Computed values

* the gas-phase dissociative electron attachment e⁻ + MgCp(iPr) → Mg(iPr)⁻ + Cp: PBE0-D3(BJ)//ωB97X-D3(BJ) (remark: not checked against measurements) thermodynamic threshold energy at 0 K 2.58 eV
* gas-phase dissociative ionization YCl₃(py) + e⁻ → YCl₃ + C5H5N⁺ + 2 e⁻, py: pyridine: PBE0-D3(BJ)//ωB97X-D3(BJ) (remark: not checked against measurements) thermodynamic threshold energy at 0 K 10.57 eV
* gas-phase dissociative electron attachment e⁻ + CoCp(C2Me2)(CO) → CoCp(CO)⁻ + MeC≡CMe, C2Me2: 2-butyne: r²SCAN-D4//ωB97X-D3(BJ) (remark: not checked against measurements; the double hybrid and the other functionals disagree) thermodynamic threshold energy at 0 K 0.25 eV
* the gas-phase dissociative electron attachment e⁻ + Pt(CO)3(CNMe) → Pt(CO)2(CNMe)⁻ + CO, CNMe: methyl isocyanide: PBE0-D3(BJ)//ωB97X-D3(BJ) (remark: not checked against measurements) thermodynamic threshold energy at 0 K -0.18 eV